## cubic MnCo [#221]
DFT-PBEsol results
net magnetic moment: 2.00 μB/atom

## Sn4TeSeS6 [R3m, No. 160]
DFT-HSE06 results
formation energy: -0.37 eV/atom

## tetragonal Ag$_2$ScInS$_4$ [#82]
DFT-HSE06 results
highest zone-centre vibration of the computed cell: 348.1 cm⁻¹
energy of mixing from AgInS2 and AgScS2 in the I-42d structure: 5.673 meV/atom

## trigonal CuIn$_2$SnBi [#156]
DFT-HSE06 results
lowest optical phonon at the zone centre (negative if imaginary): 44.08 cm⁻¹

## trigonal InGa$_3$PSb$_3$ [#156]
PET-OMAD-S (machine-learned potential) results
shear modulus (Hill average): 23.62 GPa
Young's modulus (Hill average): 61.22 GPa
elastic constant C11: 79.11 GPa
elastic constant C12: 37.26 GPa
elastic constant C13: 27.80 GPa
elastic constant C33: 107.7 GPa

## tetragonal Pd$_5$InGe [#123]
DFT-PBEsol results
phonon-limited resistivity at 300 K: 7.7 μΩ cm

## cubic NaScRuH$_6$ [#216]
DFT-PBEsol results
volume: 8.3 Å³/atom

## Ga5Al3TeSe7 [P3m1], -1.5% biaxial strain in the (0001) plane
HSE06+D3(BJ) results
remark: without LO-TO splitting
highest zone-center phonon frequency: 479 cm-1

## Pb3ZnS3Se [P3m1]
mTASK results
mean electron effective mass: 0.69 m_e

## MgH4O2BrCl [Cm]
DFT-HSE06 results
calculated smallest direct gap: 5.727 eV

## orthorhombic MnPt$_2$ [#71]
DFT-HSE06 results
remark: not the ground state
net magnetic moment: 1.56 μB/atom

## monoclinic Mg$_3$HgTe$_4$ [#6]
DFT-PBEsol results
hole mass (harmonic mean over directions): 0.299 m_e